r²SCAN molecular dynamics run on hexagonal carborundum [No. 186], Si primary knock-on atom (PKA), 4H, [0.71 0.07 -0.78 1] PKA from one of the symmetry-inequivalent sites, CN = 4 (C), 192-atom box, 0 K, 22° off a NN direction, impact parameter b = 0.7 Å for C at 1.8 Å downrange finished: largest single-atom E_kin excluding the struck atom, following a recoil of 11.9 eV = 3.9 eV, largest single-atom E_kin excluding the struck atom, following a recoil of 17.2 eV = 6.0 eV, largest single-atom E_kin excluding the struck atom, following a recoil of 20.6 eV = 7.4 eV, largest single-atom E_kin excluding the struck atom, following a recoil of 24.8 eV = 9.1 eV, largest single-atom E_kin excluding the struck atom, following a recoil of 29.7 eV = 11.0 eV, largest single-atom E_kin excluding the struck atom, following a recoil of 35.7 eV = 13.3 eV
r²SCAN+rVV10 run on bare Cu(111), (cyclopentadienyl)tris(dimethylamido)hafnium adsorbed on a full inhibitor layer of ethanol (bound by EtOH → C2H5O* + ½ H2; 4.7 per nm²), 1.48 nm² cell finished: nearest-neighbor distance from the molecule's H to surface Cu = 2.83 Å, Hf height of the precursor above the pristine layer's top heavy atom = 3.0 Å, net Bader charge of the adsorbed molecule = -0.01 e
HSE06 on r²SCAN geometries run on amorphous InGaZnO4 (cooled at 3 K/ps), O atom (bonded to 2 In and 2 Zn; 2.63 Å from the defect) at an O vacancy (charge +2; the missing O was bonded to 1 In, 1 Ga and 1 Zn; nearest metals Zn at 2.2 Å, Ga at 2.5 Å, In at 2.7 Å, Ga at 3.2 Å and In at 3.4 Å) (remark: such values missed their lab check; a learned potential made the glass) finished: ¹⁷O NMR quadrupolar coupling parameter C_Q = 2.81 MHz
r²SCAN+rVV10 run on bare (001) surface of monoclinic HfO₂, Cl atom (bonded to Hf of the surface; accepting an H bond from O) of reacted HCl (split into Cl (on Hf) and H (on O)), adsorption density 0.95 nm⁻² (remark: the surface is metastable, as it has a lower form; other products may be lower) finished: adsorbate–substrate bond distance d(Cl–Hf) = 2.41 Å, d(H···A) of the H-bond accepted from O = 2.40 Å, height above the topmost non-hydrogen atom of the adsorbate-free surface = 0.9 Å
r²SCAN+rVV10 run on RuCpEt(CO)2 adsorbed on β-Si3N4(0001) with 6.0 NH2 and 6.0 NH per nm², not dissociated, surface concentration 0.67E14 cm-2 finished: smallest interatomic distance between non-bonded adsorbate C and surface H atoms = 2.44 Å, largest C-C bond length change upon adsorption = 0.020 Å, largest change in Ru-C bond length on adsorption = -0.010 Å
harmonic transition-state theory on rev-vdW-DF2 run on splitting of chemisorbed CH₃N into adsorbed CH₃ and a nitrogen adatom on Si-terminated NbSi₂(101̄2) (remark: this method missed its lab check on barriers; the surface itself rearranges) finished: log10 of the rate constant of the forward reaction in s⁻¹ at 200 °C = -4.9, log10 of the rate constant of the forward reaction in s⁻¹ at 300 °C = -1.6, log10 of the rate constant of the forward reaction in s⁻¹ at 400 °C = 0.7, lg(k_rev/s⁻¹) at 300 °C, site-normalised, unit coverages = -5.4
LAK on r²SCAN geometries run on amorphous indium gallium zinc oxide with an atomic ratio of In:Ga:Zn = 4:1:1, In atom (bonded to 5 O; 3.70 Å from the defect) at interstitial H (charge +1; as a hydroxyl; nearest metals Ga at 2.4 Å, In at 2.6 Å, In at 2.6 Å, In at 2.9 Å and Ga at 3.2 Å) (remark: such values missed their lab check, which had only other elements; a learned potential made the glass) finished: ¹¹⁵In NMR quadrupolar coupling parameter C_Q = 263 MHz
scalar-relativistic r²SCAN run on Ca–Co pair (neutral atoms, isolated), spin-polarized (unrestricted), lowest state found finished: net number of unpaired spins at a separation of 1.8 Å = 1
HISS + transition-state theory with a kT/h prefactor run on a regular O atom near the interface of amorphous HfO2 on amorphous InGa3Zn2O8, 5.8 Å into the amorphous HfO2 from interface 1, total charge +1, reaction: O-H → H on another O, sought towards the channel's middle (remark: one path at one site in one model; an end point may not be fully relaxed; not checked against measurements) finished: log10 of the reverse-reaction rate per second with zero-point vibrational energy correction, 125 °C = 10.3, log10 of the reverse-reaction rate per second with zero-point vibrational energy correction, 400 °C = 11.6
B2GP-PLYP-D3(BJ)//ωB97X-D3(BJ) run on gas-phase dissociative ionization e⁻ + Sb(iPr)Cl2 → Sb(iPr)Cl⁺ + Cl + 2 e⁻ (remark: not checked against measurements) finished: minimum energy thermochemically required for the reaction at 0 K = 11.13 eV
ωB97X-D3(BJ) run on gaseous Ta(GeH3)Cl4⁻, doublet, anion of: tetrachloro(germyl)tantalum finished: zero-point energy = 0.746 eV
transition-state theory on rev-vdW-DF2//r²SCAN+rVV10 run on bare TiN(100), MoCl5 adsorbed on a full inhibitor layer of benzotriazole (bound by benzotriazole → C6H4N3* + ½ H2; 5.0 per nm²), 1.78 nm² cell, gas at 10 Pa (remark: not checked against measurements; its electronic state is in doubt; the adsorbed precursor is ionized, so this holds only at about one per cell; with estimated vibrations) finished: log10 θ_mol,eq (fractional, non-reactive) at 400 °C = -6.6
HSE06 on r²SCAN+rVV10 geometries run on P42/nmc tetragonal Hf₀.₅Zr₀.₅O₂ containing 6.25% silicon on the metal sites, in-plane cell vectors of the polar phase's (111) plane scaled by -2% biaxial strain, own orientation of lowest energy, one special quasi-random Hf₁₅Zr₁₅Si₂O₆₄ cell (remark: the same calculation in r2SCAN+rVV10 missed its lab check; the tetragonal cell is distorted, and is tetragonal only on average) finished: energy difference from the polar Pca2_1 film, E − E_film(Pca2_1) = -67.3 meV per formula unit
LC-ωPBE-D3(BJ)/SMD//B3LYP-D4 run on aqueous-phase reaction of HF plus H₃PO₄ with the low-k SiCOH model cluster Si(OSiH₃)₂(CH₃)–OSiH₃ that breaks the Si–O bond, explicit solvation by 3 extra waters, 1 molar etchant in preassociated form, associative channel (remark: this method missed its lab check) finished: G(reactant complex) − G(separated reactants) at 25 °C = 29.8 kJ mol⁻¹, Gibbs energy of activation for TS1 measured from the separated reactants (Si-F formation and H transfer, 25 °C) = 75.8 kJ mol⁻¹, ΔG for forming the first intermediate, an adduct, from the separate reactants at 25 °C = 64.4 kJ mol⁻¹, ΔG(IM2) relative to isolated reactants (adduct, T = 25 °C) = 52.1 kJ mol⁻¹, G(TS3, Si-O breaking) − ΣG(isolated reactants) at 25 °C = 55.0 kJ mol⁻¹, relative free energy of the product complex (PC) at 25 °C, with the sum of the isolated reactants set to zero = 23.6 kJ mol⁻¹
DFT (r2SCAN) run on amorphous indium gallium zinc oxide with an atomic ratio of In:Ga:Zn = 1:1:2, O atom (bonded to 2 In and 2 Zn at 2.03 to 2.11 Å), pristine, quenched model 1 (remark: such values missed their lab check; a learned potential made the glass) finished: ¹⁷O NMR quadrupolar coupling parameter C_Q = -2.06 MHz, asymmetry parameter of the nuclear quadrupole interaction = 0.19
DFT (r2SCAN) run on F interstitial in amorphous Ga₂O₃, fluoride-type F with two Ga nearest neighbors (1.92, 2.12 Å), defect in the -1 state (remark: a learned potential made the glass) finished: wavenumber of the highest harmonic normal mode of the defect in a frozen host = 407 cm^-1, q_Bader of that F = -0.80 e
r²SCAN+rVV10 run on H-saturated Ge(100)-2×1 (two H per dimer, one on each Ge), band of the antisymmetric C-H stretch of CH2 bonded to C and N (2 modes per cell) at the reacting site after the step Ge-H* + Hf(NEtMe)4 → Ge-Hf(NEtMe)3* + HNEtMe, slab model with a cell area of 1.3 nm² (remark: not checked against measurements; this method's intensities are noisy on Si and Ge, and weak ones by twofold or more; the product may have lower forms) finished: integrated IR absorption intensity per cell, polarised along the surface normal = 27 km/mol
DFT (r2SCAN) run on amorphous indium gallium zinc oxide with an atomic ratio of In:Ga:Zn = 1:2:1, O atom (bonded to 3 Ga at 1.86 to 1.91 Å), pristine, quenched model 4 (remark: such values missed their lab check; a learned potential made the glass) finished: ¹⁷O NMR quadrupolar coupling parameter C_Q = 6.11 MHz, asymmetry parameter of the nuclear quadrupole interaction = 0.17
PBE0-D3(BJ)//ωB97X-D3(BJ) run on the gas-phase dissociative ionization e⁻ + Si(nBu)F3 → Si(nBu)F2⁺ + F + 2 e⁻ (remark: not checked against measurements) finished: minimum energy thermochemically required for the reaction at 0 K = 13.75 eV
transition-state theory on r²SCAN+rVV10 run on Ru(0001), with a quarter layer of O in hcp hollows (2×2), aniline adsorbed, 1.01 nm² cell, gas at 10 Pa (remark: not checked against measurements) finished: log10 θ_mol,eq (fractional, non-reactive) at 250 °C = 0.0
DFT (r2SCAN) run on GaAs [F-43m], ordered alloy with Be on 1 of 8 Ga sites, neutral Ga7BeAs8 cell of symmetry F-43m, in shear on (111) along [11-2], other stresses relaxed finished: relative volume change at 21% shear strain = -0.9 %, relative volume change at 24.5% shear strain = -1.2 %, relative volume change at 28% shear strain = -1.6 %, relative volume change at 31.5% shear strain = -2.1 %, relative volume change at 35% shear strain = -2.6 %, relative volume change at 38.5% shear strain = -3.3 %
scalar-relativistic Hartree-Fock run on In–Lu pair (neutral atoms, isolated), spin-polarized (unrestricted), lowest state found (remark: unlike r2SCAN's) finished: net number of unpaired spins at a separation of 1.5 Å = 4, net number of unpaired spins at a separation of 1.6 Å = 4
ωB97M-V/SMD//B3LYP-D4 run on second intermediate in the aqueous cleavage of the Si-N bond of Si(NH2)2F-NHSiH3 (a cluster model of silicon nitride) by HF with acetic acid, 3 further explicit waters, etchant at 1 mol/L, its parts already together, associative path; at this point: adduct finished: WBI of the Si–N bond to the leaving group = 0.82, IAO net charge q(Si) of the central atom = 1.90 e, IAO charge on the leaving N = -1.18 e
harmonic transition-state theory on r²SCAN+rVV10//rev-vdW-DF2 run on CHC + O → C2 + OH reaction with all species adsorbed on Co(0001) (remark: the same calculation in rev-vdW-DF2 missed its lab check on barriers) finished: log10 of the forward rate constant in s⁻¹ at 200 °C, per site at unit coverages = 1.2, log10 of the forward rate constant in s⁻¹ at 300 °C, per site at unit coverages = 3.3, log10 of the forward rate constant in s⁻¹ at 400 °C, per site at unit coverages = 4.8, lg(k_rev/s⁻¹) at 300 °C, site-normalised, unit coverages = 7.1
r²SCAN-D4//PBE0-D3(BJ) run on gas-phase reaction Te(NMe2)2 + H2O → Te(NMe2)(OH) + HNMe2 (remark: not checked against measurements) finished: enthalpy of reaction at 298 K = 2.5 kJ mol⁻¹
r²SCAN+rVV10 run on wurtzite AlN co-doped with Zn (8.33% of cation sites) and Ti (8.33% of cation sites), (0001)-oriented film at +1% biaxial strain, single Al₄₀Zn₄Ti₄N₄₈ special quasirandom structure finished: CN_eff(N) = 3.9, mean bond length around N = 1.909 Å
LAK ΔSCF on r²SCAN geometries run on a-Ga-Zn-O (cation ratio Ga:Zn = 1:5), Zn atom (with a share of the trapped electrons; neighbours O at 1.95, 2.08 and 2.09 Å; nearest metal Zn at 2.49 Å; 1.3 Å from the defect) at an O vacancy (charge 0; the missing O was bonded to 1 Ga and 3 Zn; nearest metals Zn at 1.3 Å, Zn at 1.6 Å, Zn at 1.8 Å, Ga at 2.3 Å and Zn at 3.3 Å) (remark: not checked against measurements; a learned potential made the glass) finished: zinc 2p core-level binding energy minus its mean value in the film without defects = 0.31 eV
DFT (r2SCAN) run on a-In-Ga-O (cation ratio In:Ga = 2:1), O atom (bonded to 2 In and 1 Ga; 3.61 Å from the defect) at an O vacancy holding one H (charge +1; as H on metal; the missing O was bonded to 1 In and 2 Ga; nearest metals Ga at 2.1 Å, Ga at 2.5 Å, In at 3.1 Å, Ga at 3.2 Å and Ga at 3.6 Å) (remark: not checked against measurements; a learned potential made the glass; without the cell's charged background, about 0.2 eV higher per unit of positive charge; with the core hole its sign may differ) finished: initial-state O 1s core-level shift (CLS) from the mean O binding energy in the defect-free film = -0.23 eV, defect-induced initial-state shift in the O 1s binding energy of the same atom = -0.09 eV
r²SCAN+rVV10//rev-vdW-DF2 run on the reaction CpH* → (Cp)* + H* on Si-terminated ZrSi2(021) (axes c < a < b) (remark: not checked against measurements) finished: ΔE_rxn (species adsorbed separately) = 0.00 eV
DFT (r2SCAN) run on bixbyite In2O3 [Ia-3], interstitial C, in the lowest form on its migration path (remark: a rival form or path lies close; not checked against measurements) finished: relaxation volume for q = +4, EF at the VBM = 22.2 Å^3, relaxation volume in charge state +4 with the Fermi level at the conduction band minimum = 43.8 Å^3
rev-vdW-DF2 run on SiH3Br adsorbed on Si-terminated Mo5Si3(110) finished: ZPE change on adsorption = -0.01 eV, net atoms-in-molecules (AIM) charge of the adsorbate = -0.40 e, work-function difference between the surface with and without the adsorbate, one adsorbate per 1.01 nm² = 0.08 eV, upper end of the adsorbate's harmonic vibrational spectrum = 2139 cm^-1
HSE06 on r²SCAN geometries run on Si [Fd-3m], interstitial O at the Frank partial of interstitial type, Burgers vector 1/3⟨111⟩, line along ⟨110⟩, fault plane (111), core structure: 5/7 ring, with every atom fourfold, one defect per 15.4 Å of line (remark: not checked against measurements) finished: stable q (core site, EF − EV = Eg/2) = 0.00 e, stable q (bulk site, EF − EV = Eg/2) = 0.00 e